DFT results

Calculations on monoclinic Br1 Cl1 Ga1 I1 (P21/m) with PET-MAD-S 1.6+D3(BJ) (machine-learned potential) yield a mean atomic volume of 35.1 Å³/atom.